Calculated properties

Q: What does HSEsol give for the (10-10) surface of Y4Zn3Al (R-3m) (7.2 Å film)?
A: The calculated bandgap is 0.0 eV.

Q: What does r2SCAN give for the (001) facet of GaPdSc (Pnma) (11.2 Å thick)?
A: The surface energy σ is 1.9 J m-2.

Task: estimate the r2SCAN+rVV10 result for a bismuth substitutional on germanium (BiGe) in germanium dioxide (Ima2) (sublattice concentration 1/12).
Answer: net magnetic moment of the simulation cell (spin only) 1 Bohr magnetons and maximum site-projected spin moment 0.345 Bohr magnetons

Q: What does r2SCAN+SOC give for RhNb3 (P4/mmm)?
A: The D(E) averaged from about 0.4 eV below to about 0.4 eV above EF is 0.851 states/eV per atom.